DFT results

PET-MAD-S 1.6 (machine-learned potential) run on Sn3Ge2Si in Imm2 finished: volume = 28.2 Å³ per atom